First-principles data

1. CdInGaO4 (space group #74): DFT (PBE) a 6.282 Å, lattice parameter b 6.499 Å, cell length c 9.051 Å, density 6.488 g/cm^3, average nearest-neighbor distance ⟨dNN⟩ 2.088 Å, minimum distance from Cd to its nearest neighbors 2.194 Å
2. LuBiAl2O6 (space group #123), at 7.5 GPa: DFT (PBE) a 5.227 Å, cell length c 3.685 Å, density 8.807 g/cm^3, average nearest-neighbor distance ⟨dNN⟩ 1.995 Å, minimum distance from O to its nearest neighbors 1.843 Å, maximum first-shell bond length around oxygen 1.849 Å
3. In3Al3PAs5 (space group #8), -4.5% uniaxial strain along [001]: DFT (PBEsol) a 18.34 Å, lattice parameter b 4.144 Å, cell length c 7.887 Å, density 4.713 g/cm^3, average nearest-neighbor distance ⟨dNN⟩ 2.466 Å, minimum distance from In to its nearest neighbors 2.555 Å
4. LaZnSbS (space group #129): r2SCAN meta-GGA a 4.630 Å, cell length c 9.558 Å, density 5.804 g/cm^3, average nearest-neighbor distance ⟨dNN⟩ 2.791 Å, minimum distance from S to its nearest neighbors 2.799 Å, maximum first-shell bond length around sulfur 2.799 Å
5. V3Re2B (space group P4132): DFT (PBE) a 6.776 Å
6. Sn4S7Se (space group #156), +4.5% uniaxial strain along [0001]: PBE+D3(BJ) a 3.678 Å, cell length c 24.42 Å, density 4.518 g/cm^3, average nearest-neighbor distance ⟨dNN⟩ 2.597 Å, minimum distance from Se to its nearest neighbors 2.687 Å, maximum first-shell bond length around selenium 2.687 Å
7. ZrMoCN (space group #156): r2SCAN meta-GGA a 3.099 Å, cell length c 5.630 Å, density 7.559 g/cm^3, average nearest-neighbor distance ⟨dNN⟩ 2.230 Å, minimum distance from C to its nearest neighbors 2.179 Å, maximum first-shell bond length around carbon 2.372 Å
8. Ge3Si3N8 (space group #174): DFT (PBE) a 7.886 Å, cell length c 3.015 Å, density 4.236 g/cm^3, average nearest-neighbor distance ⟨dNN⟩ 1.775 Å
9. TaNb2C3 (space group #12), C2/m order with 44% unlike pairs: r2SCAN meta-GGA a 11.98 Å, lattice parameter b 3.108 Å, cell length c 7.591 Å, density 9.965 g/cm^3, average nearest-neighbor distance ⟨dNN⟩ 2.233 Å, β angle of the conventional unit cell 108.1 degrees
10. CrCo2Al (space group #225): DFT (PBEsol) a 5.636 Å, density 7.302 g/cm^3, average nearest-neighbor distance ⟨dNN⟩ 2.441 Å, minimum distance from Co to its nearest neighbors 2.441 Å, maximum first-shell bond length around cobalt 2.441 Å; vs expt.: a = 5.727 Å (Heusler)
11. K4V5O12 (space group #164): PBE+U a 5.552 Å, cell length c 9.830 Å
12. AgCu2Sn (space group #187), -0.8% biaxial strain in the (0001) plane: r2SCAN meta-GGA a 4.084 Å, cell length c 4.877 Å, density 8.335 g/cm^3, average nearest-neighbor distance ⟨dNN⟩ 2.544 Å, minimum distance from Cu to its nearest neighbors 2.433 Å, maximum first-shell bond length around copper 2.656 Å